Calculated properties

## diamond cubic Si in Fd-3m, Al on Si's site next to Au on Si's site, charge 0, spin 1, about C3v symmetry, nucleus: Si with 3 Si at 2.34 to 2.36 Å and 1 Au at 2.42 Å, 2.42 Å from the atom with the most spin, mean of 3 alike
PBEsol on HSE06 geometries results
remark: the ground state is unsure; the isotropic part lacks core polarization
Si-29 contact hyperfine constant: -26.3 MHz
b(²⁹Si) (A∥ = a + 2b): -10.9 MHz

## the aqueous half-reaction [As(C2O4)(OH)4]⁻ + 2 H⁺ + 2 e⁻ ⇌ [As(C2O4)(OH)2]⁻ + 2 H2O, ligand, in any protonation state: oxalate
PBE0-D3(BJ)/SMD//B3LYP-D4 with no outer waters results
remark: the same calculation in ωB97M-V/SMD missed its lab check; the method's mean absolute error on like measurements is 0.38 V
E⁰ vs. standard hydrogen electrode: 0.53 V

## step in which adsorbed CHCHCCH(O)CH2CH2CC and adsorbed O react to give adsorbed CHCHCCH(O)CH2CHCC and adsorbed OH on Rh(100)
RPBE//rev-vdW-DF2 results
remark: not checked against measurements
surface reaction energy ΔE, each adsorbate in its own cell: 0.49 eV

## a-In-Sn-Zn-O (In:Sn:Zn = 3:1:2) containing an H_i defect, structure 6, 145 atoms per cell
DFT-HSE06 results
remark: a learned potential made the glass; not checked against measurements; the RPA puts such levels lower in energy
charge transition level ε(+1/-1) below the CBM using the lowest-energy site of each charge state (-1 state restricted to the hydride): -1.16 eV
thermodynamic (+1/-1) level measured downwards from the conduction band minimum, with the site optimized separately for each charge state: -0.90 eV

## SiHCl2 adsorbed on Si-terminated NiSi2(111) precovered with 8.7 Cl per nm², 1.15 nm² cell
r2SCAN+rVV10//rev-vdW-DF2 results
remark: the same calculation in rev-vdW-DF2 missed its lab check on clean surfaces; the surface itself rearranges; an adsorbed state may be short-lived
formation energy taking HCl(g), SiH4(g) and H2(g) as reference states: -0.83 eV
change in adsorption energy relative to the clean surface (positive = weaker binding): 1.74 eV

## wurtzite gallium nitride, interstitial Rh atom (Rh_i), charge +2, spin 1/2, about Cs symmetry, nucleus: N with 4 Ga at 1.95 to 2.02 Å and 1 Rh at 2.41 Å, 2.41 Å from the atom with the most spin
DD-PBE0 on HSE06 geometries results
¹⁴N isotropic hyperfine coupling constant: 44.4 MHz
axial part b of the ¹⁴N hyperfine interaction (A∥ = a_iso + 2b): 6.88 MHz
¹⁴N nuclear quadrupole coupling constant: -0.70 MHz
spin-up minus spin-down electron count in the atom's Voronoi cell: 0.139 electrons

## amorphous-phase InGaZnO4, reaction Zn-O + NH3 → Zn-NH2 + H-O of one molecule with one Zn-O bond, at one 1.95 Å bond picked for a low transition state and for a low product, with the attacked Zn bonded to 4 O, and the leaving O to 2 Zn, 1 Ga and 1 In at angles of 90°, 104° and 157° to the bond
r2SCAN+rVV10 results
remark: not checked against measurements; a learned potential made the glass; other bonds change too; the search is unsure in glasses with a metal
energy of the pre-reaction complex relative to the gas-phase molecule and the bare glass: -0.87 eV

## SiH(CH3)3(ads) → Si(CH3)3(ads) + H(ads) on Me-amd-precovered (3.1 nm⁻²) Ru(0001), 1.59 nm² cell, Me-amd: N,N'-dimethylacetamidinate
RPBE//rev-vdW-DF2 results
remark: the barrier may be too high, as the path starts above the reactants' lowest state; the reactant is unbound in this method, so this means little
activation barrier relative to the adsorbed reactant: 2.89 eV